Calculated properties

InGaZnO4 (amorphous, low density, 5.53 g/cm³), O atom (bonded to 1 In and 2 Ga; 3.32 Å from the defect) at interstitial H (charge +1; as a hydroxyl; nearest metals Ga at 2.3 Å, In at 2.8 Å, In at 2.9 Å, In at 3.2 Å and In at 3.3 Å) by LAK on r2SCAN geometries (remark: such values missed their lab check; a learned potential made the glass) → quadrupole coupling C_Q of ¹⁷O 4.41 MHz